{"formula": "monoclinic Sn5TeS4", "sg": "C2/m", "case": "electron carriers", "xc": "r2SCAN + spin-orbit coupling", "remark": "The undoped crystal's own electrons and holes change the coefficient by 10 μV/K or more up to 10¹⁹ per cm³ at 300 K, up to 10²⁰ at 600 K and up to 10²⁰ at 900 K, and the second set's often at heavier doping and lower temperature too. Those values, of which some even have their sign reversed, hang on the gap, and on giving electrons and holes the same relaxation time. r2SCAN can close a real gap. HSE06 gives these bands no gap", "maximum power factor divided by relaxation time at 600 K [×10¹⁰ W/(m K² s)]": 42, "maximum power factor divided by relaxation time at 900 K [×10¹⁰ W/(m K² s)]": 71}
{"formula": "monoclinic CaTe2O5", "sg": "P2_1/c", "case": "Ni_Te, Wyckoff site 4e at 0.35, 0.14, 0.49, growth conditions giving the lowest defect formation energy", "xc": "r2SCAN with HSE06 band edges", "ΔEf(q = +2) with the Fermi energy at the VBM [eV]": 0.10}